DFT results

| compound | space group | system | theory | remark | result |
|---|---|---|---|---|---|
| Ir8Co intermetallic | I4/mmm | (110) facet, 11.4 Å thick film | CHGNet 0.3.0 (machine-learned potential) | - | surface energy 1.9 J/m2 |
| GaAl2P3 (gallium aluminum phosphide) | Pm | S_P defect (site 4 of 6), sublattice concentration 1/12 | hybrid DFT (HSE06) | doubtful: it includes the strain energy of another functional's geometry | substitution energy 0.7 eV |
| Rh2NiGa3 intermetallic | P4/mmm | - | OFR2 | - | density of states within about 0.4 eV of the Fermi level 0.459 states/eV per atom |
| Ba2Ag3GaSn4 intermetallic | P-4m2 | In_Ag defect (4-fold site), sublattice concentration 1/12 | hybrid DFT (HSE06) | - | substitution energy -0.3 eV |
| YCu4Al2 intermetallic | I4/mmm | - | vdW-DF-C09 | - | density of states within about 0.4 eV of the Fermi level 0.364 states/eV per atom |
| TiMo2Al2 | P4/mbm | - | DFT (r2SCAN) | - | formation energy -0.3 eV/atom |
| Fe2Pt9Au intermetallic | P4/mmm | Ni_Pt defect (site 3 of 4), sublattice concentration 1/36 | DFT (PBEsol) | - | density of states within about 0.4 eV of the Fermi level 0.938 states/eV per atom; spin polarisation near the Fermi level -23.38 %; net spin moment of the cell 35.63 μB; largest spin moment on one atom 3.257 μB |
| BaSrRhO3 (barium strontium rhodium oxide) | C2/m | (100) facet, 13.0 Å thick film | hybrid DFT (HSE06) | - | density of states within about 0.2 eV of the Fermi level 0.284 states/eV per atom |
| Pd6NiSn intermetallic | P4/mmm | - | DFT (PBEsol) | - | formation energy -0.2 eV/atom |
| famatinite Cu3SbS4 | - | Re_Cu defect (site 1 of 2), sublattice concentration 1/12 | DFT (r2SCAN) | - | density of states within about 0.4 eV of the Fermi level 0.330 states/eV per atom |
| ordered Cd0.5Zn0.5S | - | film with its surfaces parallel to the (110) planes, ~10 Å slab cut parallel to {21-30} of the hexagonal parent structure, with Te occupying the outermost S sites | DFT (PBEsol) | - | computed smallest direct gap 1.334 eV |
| chalcopyrite silver indium diselenide | - | Na_Ag defect, sublattice concentration 1/8 | hybrid DFT (HSE06) | - | substitution energy -1.5 eV |
| NaSr2O6At | Fm-3m | - | hybrid DFT (HSE06) | - | volume 14 Å³/atom |
| PuGe3 (plutonium germanide) | Pm-3m | Si_Ge defect, 16.7% Si substitution | DFT (r2SCAN) | not the ground state | density of states within about 0.4 eV of the Fermi level 0.892 states/eV per atom; spin polarisation near the Fermi level 43.62 %; net spin moment of the cell 9.681 μB; largest spin moment on one atom 4.852 μB |
| zirconium diselenide (ZrSe2) | Fd-3m | - | GFN1-xTB (tight binding) | - | bulk modulus 26 GPa |
| PdHgRh2O6 | Cmmm | Cl substituting for O (2-fold site), 1 in 18 | r²SCAN+D3(BJ) | - | substitution energy 1.4 eV |
| InHf5N4 (indium hafnium nitride) | C2/m | - | DFT (r2SCAN) | - | lattice constant a 14.14 Å; lattice constant b 3.199 Å; lattice constant c 6.382 Å; density 12.51 g/cm³; mean distance to the nearest neighbour 2.240 Å; β of the conventional cell 102.3 ° |
| LaAg9Zn3 intermetallic | P-1 | Mg_Ag defect (10-fold site), sublattice concentration 1/18 | DFT (r2SCAN) | - | density of states within about 0.4 eV of the Fermi level 0.389 states/eV per atom |
| Y5CuTe4 | I4/m | - | r²SCAN+SOC | - | density of states within about 0.4 eV of the Fermi level 0.515 states/eV per atom |
| Sc3Au2Cu intermetallic | P4/mmm | (101) facet, 9.4 Å thick film | DFT (r2SCAN) | - | mean distance to the nearest neighbour 2.743 Å; distance between the film's outermost nuclei 8.298 Å; shortest distance between two atoms 2.637 Å |
| K3Ta2NbO9 (potassium tantalum niobium oxide) | Cmmm | neutral V_O defect (site 2 of 4), cell size N_atoms = 30 | DFT (r2SCAN) | doubtful: the moment doesn't fit the electron count, so bands are partly filled on this k-mesh | net spin moment of the cell 1.333 μB; largest spin moment on one atom 0.159 μB |
| A15 Nb3Si | - | Au_Si defect, sublattice concentration 1/8 | hybrid DFT (HSE06) | - | substitution energy 1.2 eV |
| WSTe | R3m | ultrathin sheet, 4-layer slab | HISS | - | mean electron effective mass 0.58 m_e |
| ThCr2Si2-type BaRu2As2 | I4/mmm | (101) facet, 11.8 Å thick film | DFT (PBEsol) | - | density of states within about 0.2 eV of the Fermi level 0.662 states/eV per atom |